First-principles data

Within HISS, a (11-20)-cut slab of NiSnBi (about 8 Å thick, orientation given in the ordered crystal's axes, with lead in place of the outermost tin) is found to have a calculated band gap of 0.00 eV.
Within r²SCAN+D3(BJ), CdGeN2 (I-42d) is found to have a calculated band gap of 1.28 eV.
Ba2Ca7(0001) surface (P-31m) (9.7 Å thick film) was studied in PBEsol, where its calculated band gap equals 0.00 eV.
Within HSE06, the (100) surface of RuCoNiAl (I-4m2) (3.6 Å film) is found to have a calculated band gap of 0.00 eV.
Within mBEEF, the (110) surface of Hf2CN (P4/nmm) (6.8 Å film) is found to have a calculated band gap of 0.00 eV.
Within HSE06, Sc4Ag2CuAl (R-3m) is found to have a calculated band gap of 0.00 eV.
LaAu2In(11-20) surface (P63/mmc) (12.0 Å thick film) was studied in HSE06, where its calculated band gap equals 0.00 eV.
Co3Ni3In2 (Fmmm) was studied in PBEsol, where its calculated band gap equals 0.00 eV.
A (100)-cut slab of Pd2ZnIn2 (thickness t ≈ 10 Å (ordered-cell indices)) was studied in HSE06, where its calculated band gap equals 0.00 eV.
BaPbTa15O32 (R3) was studied in HSE06, where its calculated band gap equals 0.00 eV.
Within PBEsol, Sc4TiIn5 (P4/mmm) is found to have a calculated band gap of 0.00 eV.
Within HSE06, TiNbVIr(110) surface (F-43m) (10.9 Å thick film) is found to have a calculated band gap of 0.00 eV.